Relaxed structures from a DFT study of RhO(CH2CHCHCH2) adsorbed on Rh(100)

They can include metastable forms and reference structures, such as a clean host or a free molecule. Learned potentials proposed many of the starting structures, and made any amorphous part.

A slab (C4H6ORh81), relaxed in rev-vdW-DF2 with the first 48 atoms held:
92
Lattice="10.7803 0 0 0 10.7803 0 0 0 25" pbc="T T F"
Rh 0 0 6
Rh 2.695 0 6
Rh 5.39 0 6
Rh 8.085 0 6
Rh 0 2.695 6
Rh 2.695 2.695 6
Rh 5.39 2.695 6
Rh 8.085 2.695 6
Rh 0 5.39 6
Rh 2.695 5.39 6
Rh 5.39 5.39 6
Rh 8.085 5.39 6
Rh 0 8.085 6
Rh 2.695 8.085 6
Rh 5.39 8.085 6
Rh 8.085 8.085 6
Rh 1.347 1.347 7.906
Rh 4.043 1.347 7.906
Rh 6.738 1.347 7.906
Rh 9.433 1.347 7.906
Rh 1.347 4.043 7.906
Rh 4.043 4.043 7.906
Rh 6.738 4.043 7.906
Rh 9.433 4.043 7.906
Rh 1.347 6.738 7.906
Rh 4.043 6.738 7.906
Rh 6.738 6.738 7.906
Rh 9.433 6.738 7.906
Rh 1.347 9.433 7.906
Rh 4.043 9.433 7.906
Rh 6.738 9.433 7.906
Rh 9.433 9.433 7.906
Rh 0 0 9.811
Rh 2.695 0 9.811
Rh 5.39 0 9.811
Rh 8.085 0 9.811
Rh 0 2.695 9.811
Rh 2.695 2.695 9.811
Rh 5.39 2.695 9.811
Rh 8.085 2.695 9.811
Rh 0 5.39 9.811
Rh 2.695 5.39 9.811
Rh 5.39 5.39 9.811
Rh 8.085 5.39 9.811
Rh 0 8.085 9.811
Rh 2.695 8.085 9.811
Rh 5.39 8.085 9.811
Rh 8.085 8.085 9.811
Rh 1.349 1.347 11.724
Rh 4.041 1.348 11.718
Rh 6.74 1.342 11.715
Rh 9.433 1.354 11.715
Rh 6.733 4.028 11.714
Rh 1.357 4.053 11.741
Rh 4.041 4.055 11.745
Rh 9.434 4.058 11.745
Rh 4.056 6.737 11.736
Rh 6.742 6.732 11.726
Rh 9.432 6.73 11.726
Rh 4.029 9.425 11.736
Rh 6.742 9.438 11.716
Rh 9.455 9.43 11.733
Rh 1.34 6.748 11.751
Rh 1.36 9.422 11.759
Rh 5.4 0.004 13.547
Rh 8.08 0.008 13.543
Rh 10.775 0.033 13.546
Rh 2.7 2.68 13.55
Rh 5.397 2.668 13.545
Rh 8.084 2.674 13.541
Rh 5.429 8.114 13.529
Rh 2.708 0.018 13.553
Rh 10.774 2.688 13.552
Rh 5.42 5.356 13.566
Rh 10.764 5.359 13.58
Rh 8.084 8.074 13.582
Rh 2.738 5.313 13.677
Rh 8.101 5.362 13.658
Rh 10.686 8.149 13.672
Rh 2.757 8.155 13.675
O 3.133 6.697 15.037
Rh 1.241 6.796 15.385
C 6.943 5.511 15.568
H 6.095 6.22 15.636
C 8.558 7.502 15.588
C 8.261 6.065 15.663
C 9.98 7.91 15.661
H 6.769 4.536 16.025
H 9.041 5.427 16.103
H 7.837 8.173 16.085
H 10.142 8.884 16.142
H 10.513 7.104 16.337

A slab (C4H6ORh81), relaxed in rev-vdW-DF2 with the first 48 atoms held:
92
Lattice="10.7803 0 0 0 10.7803 0 0 0 25" pbc="T T F"
Rh 0 0 6
Rh 2.695 0 6
Rh 5.39 0 6
Rh 8.085 0 6
Rh 0 2.695 6
Rh 2.695 2.695 6
Rh 5.39 2.695 6
Rh 8.085 2.695 6
Rh 0 5.39 6
Rh 2.695 5.39 6
Rh 5.39 5.39 6
Rh 8.085 5.39 6
Rh 0 8.085 6
Rh 2.695 8.085 6
Rh 5.39 8.085 6
Rh 8.085 8.085 6
Rh 1.347 1.347 7.906
Rh 4.043 1.347 7.906
Rh 6.738 1.347 7.906
Rh 9.433 1.347 7.906
Rh 1.347 4.043 7.906
Rh 4.043 4.043 7.906
Rh 6.738 4.043 7.906
Rh 9.433 4.043 7.906
Rh 1.347 6.738 7.906
Rh 4.043 6.738 7.906
Rh 6.738 6.738 7.906
Rh 9.433 6.738 7.906
Rh 1.347 9.433 7.906
Rh 4.043 9.433 7.906
Rh 6.738 9.433 7.906
Rh 9.433 9.433 7.906
Rh 0 0 9.811
Rh 2.695 0 9.811
Rh 5.39 0 9.811
Rh 8.085 0 9.811
Rh 0 2.695 9.811
Rh 2.695 2.695 9.811
Rh 5.39 2.695 9.811
Rh 8.085 2.695 9.811
Rh 0 5.39 9.811
Rh 2.695 5.39 9.811
Rh 5.39 5.39 9.811
Rh 8.085 5.39 9.811
Rh 0 8.085 9.811
Rh 2.695 8.085 9.811
Rh 5.39 8.085 9.811
Rh 8.085 8.085 9.811
Rh 1.366 1.327 11.746
Rh 6.733 1.347 11.715
Rh 9.441 1.34 11.726
Rh 4.044 1.359 11.721
Rh 1.334 4.047 11.738
Rh 6.739 4.04 11.704
Rh 9.436 4.039 11.722
Rh 4.023 4.053 11.719
Rh 1.35 6.743 11.745
Rh 4.032 6.748 11.726
Rh 6.727 6.745 11.71
Rh 9.421 6.731 11.727
Rh 4.033 9.441 11.746
Rh 6.736 9.449 11.718
Rh 9.453 9.422 11.746
Rh 1.349 9.411 11.78
Rh 8.092 0.009 13.546
Rh 2.699 2.722 13.54
Rh 5.399 2.729 13.529
Rh 8.079 2.688 13.547
Rh 10.771 2.675 13.546
Rh 5.378 5.381 13.534
Rh 8.018 5.37 13.537
Rh 5.439 8.072 13.537
Rh 8.045 8.097 13.536
Rh 5.458 0.047 13.604
Rh 10.774 0 13.558
Rh 2.732 5.372 13.59
Rh 2.697 0.04 13.667
Rh 10.707 5.29 13.671
Rh 2.804 8.13 13.701
Rh 10.719 8.121 13.681
O 10.264 6.67 15.013
Rh 1.435 6.712 15.312
C 3.942 0.225 15.422
H 5.064 0.023 15.505
H 4.712 8.434 15.572
C 3.599 8.512 15.669
C 3.102 9.877 15.693
H 3.702 1.186 15.884
H 2.159 10.044 16.224
C 2.969 7.462 16.471
H 3.643 6.644 16.759
H 2.36 7.823 17.322

A slab (C4H6ORh81), relaxed in rev-vdW-DF2 with the first 48 atoms held:
92
Lattice="10.7803 0 0 0 10.7803 0 0 0 25" pbc="T T F"
Rh 0 0 6
Rh 2.695 0 6
Rh 5.39 0 6
Rh 8.085 0 6
Rh 0 2.695 6
Rh 2.695 2.695 6
Rh 5.39 2.695 6
Rh 8.085 2.695 6
Rh 0 5.39 6
Rh 2.695 5.39 6
Rh 5.39 5.39 6
Rh 8.085 5.39 6
Rh 0 8.085 6
Rh 2.695 8.085 6
Rh 5.39 8.085 6
Rh 8.085 8.085 6
Rh 1.347 1.347 7.906
Rh 4.043 1.347 7.906
Rh 6.738 1.347 7.906
Rh 9.433 1.347 7.906
Rh 1.347 4.043 7.906
Rh 4.043 4.043 7.906
Rh 6.738 4.043 7.906
Rh 9.433 4.043 7.906
Rh 1.347 6.738 7.906
Rh 4.043 6.738 7.906
Rh 6.738 6.738 7.906
Rh 9.433 6.738 7.906
Rh 1.347 9.433 7.906
Rh 4.043 9.433 7.906
Rh 6.738 9.433 7.906
Rh 9.433 9.433 7.906
Rh 0 0 9.811
Rh 2.695 0 9.811
Rh 5.39 0 9.811
Rh 8.085 0 9.811
Rh 0 2.695 9.811
Rh 2.695 2.695 9.811
Rh 5.39 2.695 9.811
Rh 8.085 2.695 9.811
Rh 0 5.39 9.811
Rh 2.695 5.39 9.811
Rh 5.39 5.39 9.811
Rh 8.085 5.39 9.811
Rh 0 8.085 9.811
Rh 2.695 8.085 9.811
Rh 5.39 8.085 9.811
Rh 8.085 8.085 9.811
Rh 1.35 1.333 11.732
Rh 6.732 1.346 11.72
Rh 4.034 1.359 11.737
Rh 9.44 1.36 11.734
Rh 4.034 4.03 11.738
Rh 6.737 4.043 11.722
Rh 1.346 4.052 11.742
Rh 1.346 6.74 11.732
Rh 4.041 6.72 11.727
Rh 6.741 6.745 11.728
Rh 9.438 6.724 11.749
Rh 1.337 9.415 11.726
Rh 4.048 9.43 11.714
Rh 6.737 9.433 11.725
Rh 9.421 9.431 11.729
Rh 9.448 4.033 11.759
Rh 8.069 0.011 13.544
Rh 5.408 2.69 13.55
Rh 8.07 2.683 13.548
Rh 5.394 5.393 13.55
Rh 8.054 5.382 13.539
Rh 2.72 8.08 13.532
Rh 5.388 8.086 13.547
Rh 2.71 10.72 13.543
Rh 5.392 10.772 13.55
Rh 10.768 10.755 13.527
Rh 2.733 5.433 13.595
Rh 8.074 8.088 13.613
Rh 10.713 2.634 13.671
Rh 2.773 2.655 13.671
Rh 10.737 5.466 13.652
Rh 0.011 8.113 13.654
O 1.398 2.227 15.022
Rh 1.322 4.127 15.368
C 0.04 6 15.705
C 0.154 7.468 15.713
C 8.41 7.948 15.694
C 9.802 8.344 15.717
H 8.18 6.913 15.981
H 1.107 7.892 16.047
H 10.006 9.389 15.971
H 9.893 5.609 16.15
H 7.712 8.671 16.134
H 0.95 5.638 16.347

A slab (C4H6ORh81), relaxed in rev-vdW-DF2 with the first 48 atoms held:
92
Lattice="10.7803 0 0 0 10.7803 0 0 0 25" pbc="T T F"
Rh 0 0 6
Rh 2.695 0 6
Rh 5.39 0 6
Rh 8.085 0 6
Rh 0 2.695 6
Rh 2.695 2.695 6
Rh 5.39 2.695 6
Rh 8.085 2.695 6
Rh 0 5.39 6
Rh 2.695 5.39 6
Rh 5.39 5.39 6
Rh 8.085 5.39 6
Rh 0 8.085 6
Rh 2.695 8.085 6
Rh 5.39 8.085 6
Rh 8.085 8.085 6
Rh 1.347 1.347 7.906
Rh 4.043 1.347 7.906
Rh 6.738 1.347 7.906
Rh 9.433 1.347 7.906
Rh 1.347 4.043 7.906
Rh 4.043 4.043 7.906
Rh 6.738 4.043 7.906
Rh 9.433 4.043 7.906
Rh 1.347 6.738 7.906
Rh 4.043 6.738 7.906
Rh 6.738 6.738 7.906
Rh 9.433 6.738 7.906
Rh 1.347 9.433 7.906
Rh 4.043 9.433 7.906
Rh 6.738 9.433 7.906
Rh 9.433 9.433 7.906
Rh 0 0 9.811
Rh 2.695 0 9.811
Rh 5.39 0 9.811
Rh 8.085 0 9.811
Rh 0 2.695 9.811
Rh 2.695 2.695 9.811
Rh 5.39 2.695 9.811
Rh 8.085 2.695 9.811
Rh 0 5.39 9.811
Rh 2.695 5.39 9.811
Rh 5.39 5.39 9.811
Rh 8.085 5.39 9.811
Rh 0 8.085 9.811
Rh 2.695 8.085 9.811
Rh 5.39 8.085 9.811
Rh 8.085 8.085 9.811
Rh 9.456 1.335 11.742
Rh 4.025 1.351 11.723
Rh 6.749 1.355 11.717
Rh 1.351 4.042 11.724
Rh 4.047 4.05 11.725
Rh 6.74 4.046 11.724
Rh 9.434 4.04 11.723
Rh 4.024 6.745 11.728
Rh 6.731 6.735 11.717
Rh 9.436 6.738 11.726
Rh 1.333 6.75 11.739
Rh 4.035 9.442 11.737
Rh 6.725 9.435 11.726
Rh 9.42 9.426 11.731
Rh 1.344 1.322 11.772
Rh 1.357 9.436 11.753
Rh 8.055 0.009 13.533
Rh 2.696 2.741 13.541
Rh 8.099 2.705 13.543
Rh 2.7 5.396 13.548
Rh 5.389 5.399 13.549
Rh 8.077 5.387 13.548
Rh 10.774 5.37 13.546
Rh 5.375 8.077 13.544
Rh 8.02 8.068 13.54
Rh 5.399 0.045 13.581
Rh 5.416 2.697 13.588
Rh 10.779 2.701 13.552
Rh 2.734 8.057 13.598
Rh 10.731 0.038 13.686
Rh 2.812 0.107 13.733
Rh 10.709 7.993 13.68
O 10.287 9.374 15.028
Rh 1.471 9.415 15.296
C 5.013 0.719 15.603
C 5.5 2.099 15.615
C 3.572 0.497 15.771
H 3.006 1.423 15.97
H 6.536 2.22 15.956
H 5.673 10.73 16.038
H 4.821 2.845 16.058
C 3.051 10.088 16.449
H 3.788 9.292 16.628
H 2.439 10.302 17.347

A slab (C4H6ORh81), relaxed in rev-vdW-DF2 with the first 48 atoms held:
92
Lattice="10.7803 0 0 0 10.7803 0 0 0 25" pbc="T T F"
Rh 0 0 6
Rh 2.695 0 6
Rh 5.39 0 6
Rh 8.085 0 6
Rh 0 2.695 6
Rh 2.695 2.695 6
Rh 5.39 2.695 6
Rh 8.085 2.695 6
Rh 0 5.39 6
Rh 2.695 5.39 6
Rh 5.39 5.39 6
Rh 8.085 5.39 6
Rh 0 8.085 6
Rh 2.695 8.085 6
Rh 5.39 8.085 6
Rh 8.085 8.085 6
Rh 1.347 1.347 7.906
Rh 4.043 1.347 7.906
Rh 6.738 1.347 7.906
Rh 9.433 1.347 7.906
Rh 1.347 4.043 7.906
Rh 4.043 4.043 7.906
Rh 6.738 4.043 7.906
Rh 9.433 4.043 7.906
Rh 1.347 6.738 7.906
Rh 4.043 6.738 7.906
Rh 6.738 6.738 7.906
Rh 9.433 6.738 7.906
Rh 1.347 9.433 7.906
Rh 4.043 9.433 7.906
Rh 6.738 9.433 7.906
Rh 9.433 9.433 7.906
Rh 0 0 9.811
Rh 2.695 0 9.811
Rh 5.39 0 9.811
Rh 8.085 0 9.811
Rh 0 2.695 9.811
Rh 2.695 2.695 9.811
Rh 5.39 2.695 9.811
Rh 8.085 2.695 9.811
Rh 0 5.39 9.811
Rh 2.695 5.39 9.811
Rh 5.39 5.39 9.811
Rh 8.085 5.39 9.811
Rh 0 8.085 9.811
Rh 2.695 8.085 9.811
Rh 5.39 8.085 9.811
Rh 8.085 8.085 9.811
Rh 4.047 1.337 11.735
Rh 6.736 1.341 11.741
Rh 4.04 4.032 11.734
Rh 6.734 4.045 11.723
Rh 9.436 4.041 11.738
Rh 1.347 6.733 11.715
Rh 4.047 6.733 11.719
Rh 6.737 6.742 11.72
Rh 9.43 6.741 11.715
Rh 1.36 9.432 11.727
Rh 4.046 9.435 11.735
Rh 6.727 9.443 11.739
Rh 9.438 9.443 11.731
Rh 1.34 1.346 11.76
Rh 9.443 1.352 11.762
Rh 1.342 4.034 11.755
Rh 8.044 2.71 13.54
Rh 2.704 5.397 13.543
Rh 5.393 5.392 13.549
Rh 10.775 5.439 13.548
Rh 2.695 8.051 13.537
Rh 5.397 8.06 13.546
Rh 10.776 8.083 13.544
Rh 2.728 2.719 13.572
Rh 5.381 2.699 13.609
Rh 8.074 5.407 13.55
Rh 8.087 8.085 13.552
Rh 0.004 10.729 13.596
Rh 8.101 10.767 13.551
Rh 10.677 2.765 13.674
Rh 2.726 10.702 13.661
Rh 5.404 10.757 13.677
Rh 1.406 1.433 15.339
O 10.74 2.587 15.564
C 5.511 0.964 15.734
C 5.162 2.369 15.685
C 4.611 10.632 15.733
C 3.136 10.677 15.737
H 4.127 2.636 15.944
H 6.542 0.736 16.025
H 5.897 3.045 16.14
H 5.035 9.682 16.079
H 2.694 9.758 16.142
H 2.811 0.789 16.404
